Relaxed structures from a DFT study of SiH3SiHSiH3 adsorbed on Si-terminated IrSi(011) (axes b < a < c) precovered with 8.9 Cl per nm²

They can include metastable forms and reference structures, such as a clean host or a free molecule. Learned potentials proposed many of the starting structures, and made any amorphous part.

A slab (Cl14H7Ir48Si51), relaxed in rev-vdW-DF2 with the first 48 atoms held:
120
Lattice="13.176 0 0 -5.5698 11.9409 0 0 0 25" pbc="T T F"
Si 6.923 2.416 6
Si -0.296 2.818 6
Si 2.237 5.401 6
Si 8.194 5.803 6
Si -2.449 8.386 6
Si 3.507 8.788 6
Si 6.04 11.371 6
Si -1.179 11.774 6
Ir 0.398 0.6 6.788
Ir 4.62 2.107 6.788
Ir 8.888 3.585 6.788
Ir -0.066 5.092 6.788
Ir 4.201 6.571 6.788
Ir 8.423 8.078 6.788
Ir -0.485 9.556 6.788
Ir 3.737 11.063 6.788
Ir 6.696 0.194 7.05
Ir 10.963 1.672 7.05
Ir 2.009 3.179 7.05
Ir 6.277 4.657 7.05
Ir -2.677 6.164 7.05
Ir 1.59 7.643 7.05
Ir 5.812 9.15 7.05
Ir -3.096 10.628 7.05
Si 2.703 0.961 7.837
Si 8.66 1.364 7.837
Si 11.193 3.947 7.837
Si 3.973 4.349 7.837
Si 6.506 6.932 7.837
Si -0.713 7.334 7.837
Si 1.82 9.917 7.837
Si 7.777 10.319 7.837
Si 12.434 0.724 8.916
Si 5.215 1.126 8.916
Si 7.747 3.709 8.916
Si 0.528 4.111 8.916
Si 3.061 6.694 8.916
Si 9.018 7.096 8.916
Si -1.625 9.68 8.916
Si 4.331 10.082 8.916
Ir 10.131 0.415 9.704
Ir 1.222 1.894 9.704
Ir 5.444 3.401 9.704
Ir 9.712 4.879 9.704
Ir 0.758 6.386 9.704
Ir 5.025 7.864 9.704
Ir -3.929 9.371 9.704
Ir 0.339 10.849 9.704
Ir 2.852 4.487 9.931
Ir -1.853 7.48 9.926
Ir 6.65 10.47 9.949
Ir 3.324 0.008 10
Ir 7.535 1.519 9.967
Ir -1.359 2.994 10.018
Ir 7.108 5.978 10.015
Ir 2.429 8.963 10.009
Si -1.177 5.303 10.705
Si 7.314 8.276 10.748
Si 3.508 2.309 10.765
Si 9.53 2.648 10.781
Si 0.129 8.622 10.777
Si 2.625 11.262 10.752
Si -4.525 11.595 10.78
Si 4.792 5.641 10.877
Si 0.187 2.067 11.833
Si 6.1 2.54 11.83
Si 8.627 5.074 11.827
Si 1.501 5.522 11.822
Si -3.255 8.502 11.826
Si -0.712 11.053 11.833
Si 5.218 11.465 11.823
Si 3.947 8.019 11.852
Ir 6.809 0.332 12.593
Ir 11.046 1.752 12.636
Ir 2.136 3.316 12.595
Ir -2.575 6.291 12.561
Ir 5.918 9.259 12.568
Ir -0.531 4.267 12.698
Ir 6.344 4.769 12.691
Ir -2.996 10.724 12.657
Ir 4.169 1.339 12.803
Ir 8.446 2.878 12.846
Ir 7.977 7.31 12.784
Ir 1.687 7.755 12.777
Ir 3.283 10.277 12.785
Ir 7.579 11.826 12.848
Ir -0.896 8.868 12.895
Ir 3.743 5.892 13.083
Si -0.325 6.584 13.424
Si 9.021 0.65 13.649
Si 10.45 3.95 13.649
Si 1.958 0.964 13.694
Si 4.337 3.611 13.716
Si 5.789 6.962 13.733
Si 8.129 9.606 13.658
Si 1.071 9.976 13.692
Cl 5.577 0.683 14.704
Cl 0.841 3.689 14.693
H 3.11 5.591 14.722
Cl 9.428 6.672 14.698
Cl 4.728 9.66 14.683
Cl 11.906 0.841 14.751
Cl 7.248 3.832 14.781
Cl -2.155 9.793 14.787
H -0.689 6.213 15.037
Si 2.378 7.07 14.972
Cl 8.899 0.677 15.721
Cl 10.615 3.921 15.726
Cl 7.999 9.643 15.728
Cl 2.012 0.897 15.763
Cl 4.258 3.504 15.803
Cl 6.044 6.876 15.801
Cl 1.154 9.945 15.795
Si 0.414 6.45 16.172
H -0.302 7.603 16.783
H 0.303 5.239 17.031
Si 3.273 7.689 17.076
H 4.189 8.841 17.284
H 3.817 6.412 17.628
H 2.006 7.947 17.844

A slab (Cl14H7Ir48Si51), relaxed in rev-vdW-DF2 with the first 48 atoms held:
120
Lattice="13.176 0 0 -5.5698 11.9409 0 0 0 25" pbc="T T F"
Si 6.923 2.416 6
Si -0.296 2.818 6
Si 2.237 5.401 6
Si 8.194 5.803 6
Si -2.449 8.386 6
Si 3.507 8.788 6
Si 6.04 11.371 6
Si -1.179 11.774 6
Ir 0.398 0.6 6.788
Ir 4.62 2.107 6.788
Ir 8.888 3.585 6.788
Ir -0.066 5.092 6.788
Ir 4.201 6.571 6.788
Ir 8.423 8.078 6.788
Ir -0.485 9.556 6.788
Ir 3.737 11.063 6.788
Ir 6.696 0.194 7.05
Ir 10.963 1.672 7.05
Ir 2.009 3.179 7.05
Ir 6.277 4.657 7.05
Ir -2.677 6.164 7.05
Ir 1.59 7.643 7.05
Ir 5.812 9.15 7.05
Ir -3.096 10.628 7.05
Si 2.703 0.961 7.837
Si 8.66 1.364 7.837
Si 11.193 3.947 7.837
Si 3.973 4.349 7.837
Si 6.506 6.932 7.837
Si -0.713 7.334 7.837
Si 1.82 9.917 7.837
Si 7.777 10.319 7.837
Si 12.434 0.724 8.916
Si 5.215 1.126 8.916
Si 7.747 3.709 8.916
Si 0.528 4.111 8.916
Si 3.061 6.694 8.916
Si 9.018 7.096 8.916
Si -1.625 9.68 8.916
Si 4.331 10.082 8.916
Ir 10.131 0.415 9.704
Ir 1.222 1.894 9.704
Ir 5.444 3.401 9.704
Ir 9.712 4.879 9.704
Ir 0.758 6.386 9.704
Ir 5.025 7.864 9.704
Ir -3.929 9.371 9.704
Ir 0.339 10.849 9.704
Ir 3.319 0.006 9.947
Ir -1.379 2.975 9.934
Ir 7.13 5.992 9.948
Ir 2.418 8.95 9.928
Ir 7.532 1.506 9.987
Ir 2.853 4.519 10.029
Ir -1.844 7.487 10.017
Ir 6.66 10.471 10.018
Si 4.889 5.639 10.713
Si -4.512 11.618 10.741
Si 3.506 2.287 10.78
Si 9.52 2.678 10.756
Si -1.203 5.268 10.763
Si 0.161 8.631 10.759
Si 2.621 11.228 10.802
Si 7.35 8.231 10.904
Si 0.135 2.134 11.816
Si 6.094 2.52 11.816
Si 1.339 5.526 11.831
Si 3.922 8.159 11.789
Si -0.736 11.071 11.823
Si 5.182 11.483 11.83
Si 8.652 5.159 11.859
Si -3.347 8.451 11.883
Ir 6.75 0.305 12.638
Ir 11.036 1.834 12.555
Ir 2.039 3.291 12.636
Ir 6.379 4.822 12.573
Ir 1.673 7.822 12.599
Ir -3.03 10.783 12.57
Ir 3.629 5.771 12.685
Ir 5.886 9.269 12.66
Ir 8.413 2.848 12.827
Ir -0.54 4.426 12.842
Ir -2.655 6.286 12.813
Ir -1.005 8.809 12.802
Ir 7.484 11.803 12.768
Ir 4.179 1.44 12.855
Ir 3.297 10.398 12.893
Ir 7.97 7.466 13.296
Si 5.61 6.963 13.369
Si 1.917 0.997 13.635
Si 8.993 0.7 13.722
Si 4.274 3.676 13.684
Si 10.402 3.967 13.726
Si -0.357 6.667 13.697
Si 1.03 9.934 13.665
Si 8.153 9.759 13.813
Cl 11.874 0.844 14.667
Cl 7.086 3.648 14.685
Cl 0.851 3.679 14.735
Cl 2.625 6.833 14.676
Cl -2.169 9.836 14.689
Cl 5.53 0.657 14.756
Cl 4.704 9.645 14.804
Si 9.514 6.567 14.948
H 5.294 6.934 14.973
H 8.86 5.321 15.435
Si 6.877 7.029 15.489
Cl 2.064 0.973 15.703
Cl 1.096 9.811 15.736
Cl 8.866 0.729 15.79
Cl 10.706 3.667 15.784
Cl 4.156 3.867 15.753
Cl -0.294 6.653 15.783
Cl 8.074 10.144 15.867
H 6.797 5.74 16.218
H 6.54 8.155 16.382
Si -3.145 7.415 17.09
H -2.355 8.665 17.22
H 8.675 7.62 17.701
H -2.507 6.283 17.82

A slab (Cl14H7Ir48Si51), relaxed in rev-vdW-DF2 with the first 48 atoms held:
120
Lattice="13.176 0 0 -5.5698 11.9409 0 0 0 25" pbc="T T F"
Si 6.923 2.416 6
Si -0.296 2.818 6
Si 2.237 5.401 6
Si 8.194 5.803 6
Si -2.449 8.386 6
Si 3.507 8.788 6
Si 6.04 11.371 6
Si -1.179 11.774 6
Ir 0.398 0.6 6.788
Ir 4.62 2.107 6.788
Ir 8.888 3.585 6.788
Ir -0.066 5.092 6.788
Ir 4.201 6.571 6.788
Ir 8.423 8.078 6.788
Ir -0.485 9.556 6.788
Ir 3.737 11.063 6.788
Ir 6.696 0.194 7.05
Ir 10.963 1.672 7.05
Ir 2.009 3.179 7.05
Ir 6.277 4.657 7.05
Ir -2.677 6.164 7.05
Ir 1.59 7.643 7.05
Ir 5.812 9.15 7.05
Ir -3.096 10.628 7.05
Si 2.703 0.961 7.837
Si 8.66 1.364 7.837
Si 11.193 3.947 7.837
Si 3.973 4.349 7.837
Si 6.506 6.932 7.837
Si -0.713 7.334 7.837
Si 1.82 9.917 7.837
Si 7.777 10.319 7.837
Si 12.434 0.724 8.916
Si 5.215 1.126 8.916
Si 7.747 3.709 8.916
Si 0.528 4.111 8.916
Si 3.061 6.694 8.916
Si 9.018 7.096 8.916
Si -1.625 9.68 8.916
Si 4.331 10.082 8.916
Ir 10.131 0.415 9.704
Ir 1.222 1.894 9.704
Ir 5.444 3.401 9.704
Ir 9.712 4.879 9.704
Ir 0.758 6.386 9.704
Ir 5.025 7.864 9.704
Ir -3.929 9.371 9.704
Ir 0.339 10.849 9.704
Ir 7.532 1.501 9.93
Ir 2.859 4.511 9.943
Ir -1.85 7.485 9.929
Ir 6.649 10.473 9.943
Ir 3.332 0.016 10.034
Ir -1.365 2.997 10.037
Ir 7.114 5.982 10.02
Ir 2.443 8.963 10.047
Si 3.49 2.332 10.716
Si -1.169 5.313 10.717
Si 7.308 8.285 10.734
Si 9.512 2.638 10.802
Si 0.156 8.601 10.765
Si 2.624 11.268 10.755
Si -4.533 11.596 10.781
Si 4.791 5.657 10.898
Si 0.162 2.069 11.828
Si 6.168 2.516 11.792
Si 8.644 5.064 11.827
Si -3.256 8.493 11.82
Si -0.68 11.001 11.833
Si 5.213 11.463 11.823
Si 1.458 5.515 11.852
Si 3.943 7.975 11.899
Ir -2.562 6.294 12.535
Ir 6.839 0.333 12.597
Ir 2.131 3.321 12.582
Ir 5.936 9.265 12.583
Ir 4.154 1.232 12.682
Ir 11.029 1.733 12.676
Ir -0.562 4.25 12.718
Ir 6.341 4.773 12.661
Ir -2.998 10.7 12.656
Ir 7.972 7.279 12.753
Ir -0.884 8.843 12.842
Ir 3.278 10.208 12.757
Ir 8.456 2.905 12.875
Ir 1.671 7.659 12.854
Ir 7.588 11.846 12.851
Ir 3.809 5.867 13.279
Si 4.392 3.526 13.396
Si 9.015 0.65 13.637
Si -0.366 6.583 13.635
Si 8.155 9.608 13.63
Si 1.969 0.964 13.665
Si 10.437 3.957 13.691
Si 1.077 9.927 13.703
Si 5.821 7.03 13.787
Cl 5.534 0.752 14.679
Cl 0.757 3.706 14.665
Cl 9.37 6.648 14.653
Cl 4.806 9.888 14.658
Cl 11.95 0.897 14.78
Cl 7.182 3.872 14.807
Cl -2.131 9.795 14.755
H 4.504 3.256 14.98
Si 2.555 7.107 14.997
Si 3.828 4.745 15.471
H 3.438 8.16 15.557
Cl 8.88 0.66 15.707
Cl 2.143 1.001 15.735
Cl -0.723 6.639 15.697
Cl 8.074 9.729 15.699
Cl 10.526 3.87 15.758
Cl 6.166 7.152 15.84
Cl 1.083 9.942 15.79
H 2.725 4.018 16.141
H 4.963 4.935 16.396
Si 1.899 6.412 17.19
H 1.065 5.211 17.447
H 3.238 6.203 17.843
H 1.317 7.646 17.793

A slab (Cl14H7Ir48Si51), relaxed in rev-vdW-DF2 with the first 48 atoms held:
120
Lattice="13.176 0 0 -5.5698 11.9409 0 0 0 25" pbc="T T F"
Si 6.923 2.416 6
Si -0.296 2.818 6
Si 2.237 5.401 6
Si 8.194 5.803 6
Si -2.449 8.386 6
Si 3.507 8.788 6
Si 6.04 11.371 6
Si -1.179 11.774 6
Ir 0.398 0.6 6.788
Ir 4.62 2.107 6.788
Ir 8.888 3.585 6.788
Ir -0.066 5.092 6.788
Ir 4.201 6.571 6.788
Ir 8.423 8.078 6.788
Ir -0.485 9.556 6.788
Ir 3.737 11.063 6.788
Ir 6.696 0.194 7.05
Ir 10.963 1.672 7.05
Ir 2.009 3.179 7.05
Ir 6.277 4.657 7.05
Ir -2.677 6.164 7.05
Ir 1.59 7.643 7.05
Ir 5.812 9.15 7.05
Ir -3.096 10.628 7.05
Si 2.703 0.961 7.837
Si 8.66 1.364 7.837
Si 11.193 3.947 7.837
Si 3.973 4.349 7.837
Si 6.506 6.932 7.837
Si -0.713 7.334 7.837
Si 1.82 9.917 7.837
Si 7.777 10.319 7.837
Si 12.434 0.724 8.916
Si 5.215 1.126 8.916
Si 7.747 3.709 8.916
Si 0.528 4.111 8.916
Si 3.061 6.694 8.916
Si 9.018 7.096 8.916
Si -1.625 9.68 8.916
Si 4.331 10.082 8.916
Ir 10.131 0.415 9.704
Ir 1.222 1.894 9.704
Ir 5.444 3.401 9.704
Ir 9.712 4.879 9.704
Ir 0.758 6.386 9.704
Ir 5.025 7.864 9.704
Ir -3.929 9.371 9.704
Ir 0.339 10.849 9.704
Ir 7.527 1.518 9.881
Ir 2.843 4.501 9.929
Ir 6.644 10.466 9.933
Ir -2.263 11.93 9.939
Ir -1.385 2.98 9.964
Ir 7.098 5.96 9.983
Ir -1.847 7.47 9.966
Ir 2.431 8.94 10.031
Si 3.503 2.301 10.71
Si 7.313 8.253 10.724
Si 0.164 8.602 10.749
Si 2.615 11.255 10.709
Si -4.555 11.618 10.736
Si 9.496 2.648 10.766
Si -1.155 5.265 10.767
Si 4.781 5.638 10.878
Si 0.12 2.112 11.808
Si 8.62 5.056 11.816
Si -3.29 8.435 11.805
Si -0.73 11.052 11.847
Si 5.173 11.439 11.813
Si 6.087 2.505 11.86
Si 1.451 5.572 11.867
Si 3.868 7.972 11.867
Ir 6.832 0.297 12.458
Ir 2.1 3.309 12.512
Ir 5.869 9.224 12.483
Ir -3.047 10.708 12.513
Ir 11.018 1.751 12.584
Ir -2.611 6.249 12.572
Ir 4.144 1.306 12.685
Ir 6.342 4.758 12.659
Ir 8.427 2.855 12.849
Ir -0.532 4.374 12.846
Ir 7.947 7.315 12.797
Ir -0.972 8.811 12.765
Ir 3.238 10.254 12.787
Ir 7.536 11.818 12.806
Ir 1.627 7.7 13
Ir 3.757 5.882 13.119
Si 1.944 0.91 13.623
Si 4.338 3.534 13.648
Si 8.065 9.602 13.631
Si 0.949 10.062 13.642
Si 8.905 0.632 13.664
Si 10.433 3.921 13.693
Si -0.408 6.634 13.745
Si 5.783 6.93 13.764
Cl 0.891 3.48 14.628
Cl 4.718 9.606 14.592
Cl -2.317 9.714 14.639
Cl 11.847 0.803 14.707
Cl 9.314 6.586 14.681
Cl 7.255 3.848 14.756
H 3.441 5.616 14.797
Si 2.292 6.85 15.165
Cl 0.66 10.483 15.649
Cl 8.846 0.652 15.73
Cl 2.1 0.752 15.681
Cl 4.381 3.18 15.691
Cl 7.9 9.659 15.698
Cl 10.538 3.826 15.761
Cl -0.842 6.906 15.791
Cl 5.968 6.861 15.839
H 3.593 9.624 16.777
H 0.355 4.486 16.888
Si 1.532 5.39 16.962
Si 2.905 8.321 16.977
H 2.743 4.6 17.338
H 1.603 8.582 17.649
H 3.735 7.453 17.866
H 1.263 6.343 18.079

A slab (Cl14H7Ir48Si51), relaxed in rev-vdW-DF2 with the first 48 atoms held:
120
Lattice="13.176 0 0 -5.5698 11.9409 0 0 0 25" pbc="T T F"
Si 6.923 2.416 6
Si -0.296 2.818 6
Si 2.237 5.401 6
Si 8.194 5.803 6
Si -2.449 8.386 6
Si 3.507 8.788 6
Si 6.04 11.371 6
Si -1.179 11.774 6
Ir 0.398 0.6 6.788
Ir 4.62 2.107 6.788
Ir 8.888 3.585 6.788
Ir -0.066 5.092 6.788
Ir 4.201 6.571 6.788
Ir 8.423 8.078 6.788
Ir -0.485 9.556 6.788
Ir 3.737 11.063 6.788
Ir 6.696 0.194 7.05
Ir 10.963 1.672 7.05
Ir 2.009 3.179 7.05
Ir 6.277 4.657 7.05
Ir -2.677 6.164 7.05
Ir 1.59 7.643 7.05
Ir 5.812 9.15 7.05
Ir -3.096 10.628 7.05
Si 2.703 0.961 7.837
Si 8.66 1.364 7.837
Si 11.193 3.947 7.837
Si 3.973 4.349 7.837
Si 6.506 6.932 7.837
Si -0.713 7.334 7.837
Si 1.82 9.917 7.837
Si 7.777 10.319 7.837
Si 12.434 0.724 8.916
Si 5.215 1.126 8.916
Si 7.747 3.709 8.916
Si 0.528 4.111 8.916
Si 3.061 6.694 8.916
Si 9.018 7.096 8.916
Si -1.625 9.68 8.916
Si 4.331 10.082 8.916
Ir 10.131 0.415 9.704
Ir 1.222 1.894 9.704
Ir 5.444 3.401 9.704
Ir 9.712 4.879 9.704
Ir 0.758 6.386 9.704
Ir 5.025 7.864 9.704
Ir -3.929 9.371 9.704
Ir 0.339 10.849 9.704
Ir 7.53 1.513 9.95
Ir 2.845 4.49 9.905
Ir -1.847 7.457 9.922
Ir 6.639 10.472 9.945
Ir -2.251 11.937 9.896
Ir -1.377 2.973 9.958
Ir 7.099 5.963 10.02
Ir 2.43 8.947 10.032
Si 3.517 2.28 10.713
Si 7.316 8.276 10.702
Si 0.146 8.595 10.744
Si 2.622 11.251 10.742
Si -4.544 11.61 10.713
Si 9.524 2.636 10.769
Si -1.132 5.247 10.752
Si 4.775 5.633 10.869
Si 0.138 2.057 11.818
Si 6.062 2.494 11.82
Si 8.59 4.999 11.804
Si 1.462 5.527 11.835
Si -3.254 8.424 11.84
Si -0.777 10.994 11.839
Si 5.189 11.418 11.816
Si 3.917 7.988 11.865
Ir 2.102 3.314 12.424
Ir -3.091 10.695 12.427
Ir 6.757 0.285 12.541
Ir -2.594 6.205 12.47
Ir 5.921 9.223 12.539
Ir 11.021 1.731 12.59
Ir 6.311 4.699 12.679
Ir 7.947 7.202 12.698
Ir 4.094 1.292 12.778
Ir 8.429 2.834 12.844
Ir -0.956 8.797 12.754
Ir 3.246 10.242 12.788
Ir 7.561 11.804 12.827
Ir -0.526 4.334 12.852
Ir 1.65 7.679 12.893
Ir 3.758 5.88 13.085
Si 8.959 0.605 13.648
Si 8.233 9.55 13.575
Si 4.276 3.563 13.671
Si 10.435 3.888 13.695
Si -0.382 6.592 13.675
Si 5.792 6.934 13.723
Si 0.977 9.909 13.673
Si 2.01 0.66 13.792
Cl 5.532 0.667 14.642
Cl 0.91 3.297 14.57
Cl 9.279 6.482 14.586
Cl 4.745 9.625 14.633
Cl 11.861 0.741 14.71
Cl 7.2 3.755 14.763
H 3.37 5.59 14.76
Si 2.27 6.819 15.098
Cl -1.041 7.253 15.578
Cl 8.329 9.474 15.638
Cl 8.846 0.606 15.717
Cl 4.223 3.391 15.747
Cl 2.115 0.618 15.849
Cl 10.511 3.802 15.766
Cl 6.038 6.869 15.786
Cl 0.942 9.968 15.753
H -0.142 4.717 16.456
Si 1.137 5.412 16.738
Si 3.16 7.918 17.049
H 4.157 9.018 17.002
H 2.151 4.433 17.222
H 0.873 6.375 17.849
H 3.739 6.75 17.785
H 1.984 8.399 17.823

A slab (Cl14Ir48Si48), relaxed in rev-vdW-DF2 with the first 48 atoms held:
110
Lattice="13.176 0 0 -5.5698 11.9409 0 0 0 25" pbc="T T F"
Si 6.923 2.416 6
Si -0.296 2.818 6
Si 2.237 5.401 6
Si 8.194 5.803 6
Si -2.449 8.386 6
Si 3.507 8.788 6
Si 6.04 11.371 6
Si -1.179 11.774 6
Ir 0.398 0.6 6.788
Ir 4.62 2.107 6.788
Ir 8.888 3.585 6.788
Ir -0.066 5.092 6.788
Ir 4.201 6.571 6.788
Ir 8.423 8.078 6.788
Ir -0.485 9.556 6.788
Ir 3.737 11.063 6.788
Ir 6.696 0.194 7.05
Ir 10.963 1.672 7.05
Ir 2.009 3.179 7.05
Ir 6.277 4.657 7.05
Ir -2.677 6.164 7.05
Ir 1.59 7.643 7.05
Ir 5.812 9.15 7.05
Ir -3.096 10.628 7.05
Si 2.703 0.961 7.837
Si 8.66 1.364 7.837
Si 11.193 3.947 7.837
Si 3.973 4.349 7.837
Si 6.506 6.932 7.837
Si -0.713 7.334 7.837
Si 1.82 9.917 7.837
Si 7.777 10.319 7.837
Si 12.434 0.724 8.916
Si 5.215 1.126 8.916
Si 7.747 3.709 8.916
Si 0.528 4.111 8.916
Si 3.061 6.694 8.916
Si 9.018 7.096 8.916
Si -1.625 9.68 8.916
Si 4.331 10.082 8.916
Ir 10.131 0.415 9.704
Ir 1.222 1.894 9.704
Ir 5.444 3.401 9.704
Ir 9.712 4.879 9.704
Ir 0.758 6.386 9.704
Ir 5.025 7.864 9.704
Ir -3.929 9.371 9.704
Ir 0.339 10.849 9.704
Ir -1.848 7.467 9.949
Ir 2.427 8.954 9.897
Ir 3.314 0.008 9.962
Ir 7.534 1.5 9.953
Ir -1.381 2.977 9.954
Ir 2.853 4.487 9.959
Ir 7.128 5.985 9.974
Ir 6.652 10.465 9.953
Si 3.517 2.29 10.808
Si 9.518 2.66 10.805
Si -1.177 5.263 10.792
Si 4.856 5.638 10.78
Si 7.318 8.272 10.804
Si 0.118 8.643 10.778
Si 2.64 11.228 10.797
Si -4.535 11.618 10.802
Si 0.187 2.187 11.835
Si 6.163 2.566 11.825
Si 8.7 5.173 11.838
Si 1.518 5.56 11.835
Si -3.229 8.539 11.834
Si -0.691 11.125 11.835
Si 5.267 11.546 11.83
Si 3.985 8.146 11.864
Ir 1.684 7.877 12.517
Ir 6.825 0.381 12.616
Ir 11.097 1.858 12.639
Ir 6.406 4.829 12.628
Ir 5.935 9.347 12.619
Ir -2.979 10.795 12.623
Ir 2.137 3.364 12.651
Ir -2.549 6.37 12.68
Ir 3.776 5.918 12.798
Ir 4.224 1.445 12.884
Ir 8.515 2.956 12.912
Ir -0.474 4.447 12.897
Ir 8.001 7.43 12.893
Ir 3.339 10.43 12.9
Ir 7.618 11.901 12.896
Ir -0.847 8.96 12.975
Si -0.198 6.721 13.406
Si 9.037 0.751 13.745
Si 1.995 1.044 13.733
Si 4.367 3.717 13.69
Si 5.739 7 13.699
Si 8.138 9.695 13.737
Si 10.49 4.028 13.759
Si 1.18 9.934 13.788
Cl 5.617 0.653 14.762
Cl 11.92 0.91 14.766
Cl 0.96 3.782 14.793
Cl 7.218 3.886 14.762
Cl 9.4 6.707 14.791
Cl 4.731 9.684 14.758
Cl -2.147 9.861 14.778
Cl 4.185 3.819 15.749
Cl 8.899 0.768 15.811
Cl 2.07 0.939 15.798
Cl 10.61 3.95 15.828
Cl 5.76 6.886 15.766
Cl 1.258 9.733 15.85
Cl 8.01 9.713 15.804
